| Formula | Symmetry | Functional | Computed lowest direct G₀W₀ quasiparticle gap including SOC [eV] | Computed difference between the direct and fundamental band gaps (G0W0+SOC) [eV] |
|---|---|---|---|---|
| Li4O8PdPt2 | C2/m, monoclinic | G0W0 from r2SCAN (with r2SCAN's spin-orbit coupling added) | 2.12 | 0.00 |
| F6MgPb2 | I4/mmm, tetragonal | G0W0 from r2SCAN (with r2SCAN's spin-orbit coupling added) | 7.14 | 0.00 |